Crystal	Space group	Method	Result	expt.
intermetallic Mn₈Ni₉Al₁₈Bi	C2/m	r2SCAN	mass per unit volume 5.74 g/cm^3; energy above the convex hull of competing phases 101 meV/atom; cohesive energy (E_coh) 4.14 eV/atom; DOS at the Fermi level 0.40 per eV per atom	-
tetragonal Zn₂TiO₄	-	r2SCAN	mass per unit volume 5.33 g/cm^3; energy above the convex hull of competing phases 12 meV/atom; cohesive energy (E_coh) 5.05 eV/atom	Zn2TiO4 (spinel, Fd-3m): density 5.12 g/cm³
lithium beryllium arsenide LiBeAs	P4/nmm	r2SCAN	mass per unit volume 3.48 g/cm^3; energy above the convex hull of competing phases -114 meV/atom	density 3.41 g/cm³ (ZrSiS type, single crystal)
Hf₈SnTe₇Se₃₂	C2/m	vdW-DF-cx	mass per unit volume 6.63 g/cm^3; energy above the convex hull of competing phases 49 meV/atom	-
HoAg₁₆In₁₅Se₁₆S₁₆	C2	HSEsol	mass per unit volume 5.47 g/cm^3; energy above the convex hull of competing phases 20 meV/atom	-
CuMgP₂O₇	P-1	r2SCAN+U+rVV10	mass per unit volume 3.65 g/cm^3; energy above the convex hull of competing phases 20 meV/atom	-
intermetallic Ca₂In	Pnma	PBEsol	mass per unit volume 3.50 g/cm^3; energy above the convex hull of competing phases 3 meV/atom; DOS at the Fermi level 0.77 per eV per atom	-
barium zinc nitride Ba₄Zn₄N	I4/mmm	r2SCAN+rVV10	mass per unit volume 5.17 g/cm^3; energy above the convex hull of competing phases 84 meV/atom; cohesive energy (E_coh) 2.55 eV/atom; DOS at the Fermi level 0.72 per eV per atom	-